First-principles data

Calculations on RhSn2 on InP(001) with r2SCAN yield an interface energy E_int of 0.73 J m-2.
Calculations on WN on 4H-SiC(000-1) with r2SCAN yield an interface energy E_int of -0.66 J m-2.